First-principles data

When InScLa2N4 (P4/mmm, tetragonal) is calculated with GGA-PBEsol, the lowest zone-center optical phonon frequency (negative if imaginary) is -419.1 cm-1.
We ran HISS on VTiCN (R3m) (at 2.5 GPa) and found that its lowest zone-center optical phonon frequency (negative if imaginary) is 204.2 cm-1.
We ran HSE on Cu4P (I4/m) (on the lattice of Cu4As) and found that its lowest zone-center optical phonon frequency (negative if imaginary) is -51.31 cm-1.
When YInGaAlSb4 (Pm) is calculated with r²SCAN, the lowest zone-center optical phonon frequency (negative if imaginary) is 22.57 cm-1.